Calculated properties

Q: What does DFT-PBEsol give for a neutral Ta vacancy in HfTa2Si6 (space group C222) (36-atom cell, from the pure elements)?
A: The formation energy E_f is 4.19 eV.